## monoclinic H$_6$Li$_2$OS$_3$ in Cm
DD-PBE0 results
calculated band gap: 6.28 eV